According to r2SCAN+rVV10, a neutral As self-interstitial in In7P3As4 (Imm2) (28-atom cell, chemical potentials of the pure elements) has a defect formation enthalpy ΔH_f of 2.84 eV.
According to r2SCAN+SOC, a neutral La vacancy (site 2 of 2) in La2ScZrAs4 (P2/m) (32-atom cell, from the pure elements) (remark: doubtful: it includes the strain energy of another functional's geometry) has a defect formation enthalpy ΔH_f of 4.67 eV.
At the r2SCAN+D3(BJ) level, a neutral B interstitial in CaLa2Bi9 (P4/mmm) (24-atom cell, from the pure elements) (remark: doubtful: it includes the strain energy of another functional's geometry) shows a defect formation enthalpy ΔH_f of 2.33 eV.
At the r²SCAN level, a neutral La-site vacancy (15-fold site) in Mg-La compound Mg3La4 (P2/m) (28-atom cell, Mg-rich growth conditions) (remark: doubtful: it includes the strain energy of another functional's geometry) shows a defect formation enthalpy ΔH_f of 1.44 eV.
According to r²SCAN, a neutral Li-site vacancy in lithium lanthanum molybdenum oxide LiLa2MoO6 (P21/c) (40-atom cell, chemical potentials of the pure elements) has a defect formation enthalpy ΔH_f of 2.73 eV.
According to PET-OMat-S (machine-learned potential), a neutral Ta antisite on the W site in Ta-W compound Ta3W2 (I4/mmm) (25-atom cell, W-rich growth conditions) has a defect formation enthalpy ΔH_f of 0.42 eV.
At the r2SCAN+SOC level, a neutral Y-site vacancy (next to 1 Ge, 2 S and 3 Se) in Y6Ge2Se3S (P-1) (36-atom cell, chemical potentials of the pure elements) (remark: doubtful: it includes the strain energy of another functional's geometry) shows a defect formation enthalpy ΔH_f of 2.19 eV.
According to r2SCAN+D3(BJ)-ATM, a neutral Au antisite on the Bi site in gold bismuth arsenide AuBiAs (P213) (24-atom cell, chemical potentials of the pure elements) (remark: doubtful: it includes the strain energy of another functional's geometry) has a defect formation enthalpy ΔH_f of 0.98 eV.
At the r²SCAN level, a neutral Se antisite on the C site in La4CSe3 (P2/c) (32-atom cell, chemical potentials of the pure elements) shows a defect formation enthalpy ΔH_f of -3.73 eV.
At the HSE06 level, a neutral S-site vacancy in Ca3STe2 (P63/mmc) (36-atom cell, chemical potentials of the pure elements) shows a defect formation enthalpy ΔH_f of 5.01 eV.
According to PBEsol, a neutral Y antisite on the Pd site in Y-Pd-Zn compound YPd4Zn8 (C2/m) (26-atom cell, chemical potentials of the pure elements) has a defect formation enthalpy ΔH_f of 1.82 eV.
According to r²SCAN, a neutral H-site vacancy in CuH3NCl (I213) (48-atom cell, chemical potentials of the pure elements) has a defect formation enthalpy ΔH_f of 1.45 eV.
According to WC, a neutral Co-on-Ru antisite in Ti3MoRuCo (P4mm) (24-atom cell, from the pure elements) (remark: doubtful: it includes the strain energy of another functional's geometry) has a defect formation enthalpy ΔH_f of 0.78 eV.
At the BEEF-vdW level, a neutral Co-site vacancy (site 5 of 5) in Co-Ni compound Co7Ni5 (Pmm2) (36-atom cell, Co-rich growth conditions) (remark: doubtful: it includes the strain energy of another functional's geometry) shows a defect formation enthalpy ΔH_f of 1.58 eV.
At the PET-OMat-S (machine-learned potential) level, a neutral Zr interstitial in Zr5Sn3N (P63/mcm) (36-atom cell, from the pure elements) shows a defect formation enthalpy ΔH_f of 4.58 eV.
According to HSE06, a neutral Hf antisite on the vanadium site (site 1 of 2) in hafnium vanadium carbide HfV3C4 (R-3m) (32-atom cell, chemical potentials of the pure elements) (remark: doubtful: it includes the strain energy of another functional's geometry) has a defect formation enthalpy ΔH_f of -0.54 eV.